Calculated properties

[DFT-r2SCAN] MgPt6Bi (P4/mmm): states at the Fermi level per eV per atom of its element (Pt 5d) = 0.63, states at the Fermi level per eV per atom of its element (Bi 6s) = 0.001, states at the Fermi level per eV per atom of its element (Bi 6p) = 0.060
[DFT-r2SCAN] Ga₂MgSiSr (Imm2, No. 44): states at the Fermi level per eV per atom of its element (Sr 4d) = 0.23, states at the Fermi level per eV per atom of its element (Ga 4s) = 0.072, states at the Fermi level per eV per atom of its element (Ga 4p) = 0.25, states at the Fermi level per eV per atom of its element (Si 3p) = 0.18
[DFT-r2SCAN] ordered Pt₂Ge₀.₅Si₀.₅ (P4/mmm, No. 123): states at the Fermi level per eV per atom of its element (Pt 5d) = 0.17, states at the Fermi level per eV per atom of its element (Ge 4s) = 0.051, states at the Fermi level per eV per atom of its element (Ge 4p) = 0.22, states at the Fermi level per eV per atom of its element (Si 3p) = 0.21
[r2SCAN+rVV10] AcLaSb₄Th₂ (P2/m, No. 10): states at the Fermi level per eV per atom of its element (La 5d) = 0.59, states at the Fermi level per eV per atom of its element (La 4f) = 0.11, states at the Fermi level per eV per atom of its element (Ac 6d) = 0.54, states at the Fermi level per eV per atom of its element (Ac 5f) = 0.092, states at the Fermi level per eV per atom of its element (Th 6d) = 0.65, states at the Fermi level per eV per atom of its element (Th 5f) = 0.29
[DFT-r2SCAN] AgMgPd₄ (C2/m, No. 12): states at the Fermi level per eV per atom of its element (Pd 4d) = 0.48, states at the Fermi level per eV per atom of its element (Ag 4d) = 0.073
[DFT-r2SCAN] InPt₂Sr (R-3m, No. 166): states at the Fermi level per eV per atom of its element (Sr 4d) = 0.23, states at the Fermi level per eV per atom of its element (Pt 5d) = 0.23, states at the Fermi level per eV per atom of its element (In 5s) = 0.062, states at the Fermi level per eV per atom of its element (In 5p) = 0.39
[r2SCAN+rVV10] AlBa₂Sb₂ (Ibam, No. 72): states at the Fermi level per eV per atom of its element (Ba 5d) = 0.80, states at the Fermi level per eV per atom of its element (Al 3p) = 0.14, states at the Fermi level per eV per atom of its element (Sb 5s) = 0.015, states at the Fermi level per eV per atom of its element (Sb 5p) = 0.22
[DFT-r2SCAN] TaPd9Sn2 (P4/mmm): states at the Fermi level per eV per atom of its element (Ta 5d) = 0.45, states at the Fermi level per eV per atom of its element (Pd 4d) = 0.17, states at the Fermi level per eV per atom of its element (Sn 5s) = 0.006, states at the Fermi level per eV per atom of its element (Sn 5p) = 0.45
[DFT-r2SCAN] CCuZr₂ (Cmcm, No. 63): states at the Fermi level per eV per atom of its element (Zr 4d) = 0.85, states at the Fermi level per eV per atom of its element (Cu 3d) = 0.098, states at the Fermi level per eV per atom of its element (C 2p) = 0.13
[r2SCAN+U] CrCuO₆Te (P4₂nm, No. 102): states at the Fermi level per eV per atom of its element (Cu 3d) = 0.47, states at the Fermi level per eV per atom of its element (Cr 3d) = 0.51, states at the Fermi level per eV per atom of its element (Te 5s) = 0.011, states at the Fermi level per eV per atom of its element (Te 5p) = 0.010, states at the Fermi level per eV per atom of its element (O 2p) = 0.14
[DFT-r2SCAN] Co₂Ir₂Rh (P-3m1, No. 164): states at the Fermi level per eV per atom of its element (Co 3d) = 0.67, states at the Fermi level per eV per atom of its element (Rh 4d) = 1.28, states at the Fermi level per eV per atom of its element (Ir 5d) = 0.98
[DFT-r2SCAN] CaGa₁₂Pt₆ (R-3m, No. 166): states at the Fermi level per eV per atom of its element (Ca 3d) = 0.085, states at the Fermi level per eV per atom of its element (Pt 5d) = 0.11, states at the Fermi level per eV per atom of its element (Ga 4s) = 0.045, states at the Fermi level per eV per atom of its element (Ga 4p) = 0.14
[DFT-r2SCAN] O₁₉Os₆Yb₄ (I23, No. 197): states at the Fermi level per eV per atom of its element (Yb 5d) = 0.051, states at the Fermi level per eV per atom of its element (Yb 4f) = 4.50, states at the Fermi level per eV per atom of its element (Os 5d) = 0.48, states at the Fermi level per eV per atom of its element (O 2p) = 0.15
[DFT-r2SCAN] diyttrium carbide (Y₂C) (Fd-3m, No. 227): states at the Fermi level per eV per atom of its element (Y 4d) = 0.81, states at the Fermi level per eV per atom of its element (C 2p) = 0.064
[r2SCAN+rVV10] Bi₄ScY₂Zr (P2/m, No. 10): states at the Fermi level per eV per atom of its element (Y 4d) = 0.34, states at the Fermi level per eV per atom of its element (Sc 3d) = 0.42, states at the Fermi level per eV per atom of its element (Zr 4d) = 1.12, states at the Fermi level per eV per atom of its element (Bi 6s) = 0.004, states at the Fermi level per eV per atom of its element (Bi 6p) = 0.099
[DFT-r2SCAN] Nb4V2Si3C3 (C2/c): states at the Fermi level per eV per atom of its element (Nb 4d) = 0.56, states at the Fermi level per eV per atom of its element (V 3d) = 1.05, states at the Fermi level per eV per atom of its element (Si 3p) = 0.20, states at the Fermi level per eV per atom of its element (C 2p) = 0.070
[DFT-r2SCAN] L12 Pb₃Pu: states at the Fermi level per eV per atom of its element (Pu 6d) = 0.39, states at the Fermi level per eV per atom of its element (Pu 5f) = 3.02, states at the Fermi level per eV per atom of its element (Pb 6s) = 0.043, states at the Fermi level per eV per atom of its element (Pb 6p) = 0.37
[DFT-r2SCAN] GeLa₂Pd₂Sb (P-6m2, No. 187): states at the Fermi level per eV per atom of its element (Sb 5p) = 0.32
[DFT-r2SCAN] BCuPt₃ (R-3m, No. 166): states at the Fermi level per eV per atom of its element (Pt 5d) = 0.48, states at the Fermi level per eV per atom of its element (Cu 3d) = 0.31, states at the Fermi level per eV per atom of its element (B 2p) = 0.17
[DFT-r2SCAN] Ir₅RhTi₂ (Amm2, No. 38): states at the Fermi level per eV per atom of its element (Ti 3d) = 0.87, states at the Fermi level per eV per atom of its element (Rh 4d) = 0.49, states at the Fermi level per eV per atom of its element (Ir 5d) = 0.49
[DFT-r2SCAN] Pd3Pt4Au2 (P3m1): states at the Fermi level per eV per atom of its element (Pd 4d) = 1.31, states at the Fermi level per eV per atom of its element (Pt 5d) = 1.35, states at the Fermi level per eV per atom of its element (Au 5d) = 0.17
[DFT-r2SCAN] GaMg₂Pd₃ (Cmmm, No. 65): states at the Fermi level per eV per atom of its element (Pd 4d) = 0.24, states at the Fermi level per eV per atom of its element (Ga 4s) = 0.093, states at the Fermi level per eV per atom of its element (Ga 4p) = 0.50
[DFT-r2SCAN] TaMn12 (Fmm2): states at the Fermi level per eV per atom of its element (Ta 5d) = 0.80, states at the Fermi level per eV per atom of its element (Mn 3d) = 0.52
[DFT-r2SCAN] SrYNi2Ge4 (Amm2): states at the Fermi level per eV per atom of its element (Sr 4d) = 0.25, states at the Fermi level per eV per atom of its element (Y 4d) = 0.46, states at the Fermi level per eV per atom of its element (Ni 3d) = 0.48, states at the Fermi level per eV per atom of its element (Ge 4s) = 0.047, states at the Fermi level per eV per atom of its element (Ge 4p) = 0.24